Computed values

## InBi3 (space group P-3m1)
r2SCAN+rVV10 results
average volume per atom: 34.1 A^3/atom

## CuAl3P2Se2 (space group P-4m2)
r2SCAN+rVV10 results
average volume per atom: 20.9 A^3/atom

## Cu2MnTi2O8 (space group No. 5)
r2SCAN+U results
average volume per atom: 10.7 A^3/atom

## SrCaMn2Bi2H2 (space group No. 51)
HSE results
average volume per atom: 22.1 A^3/atom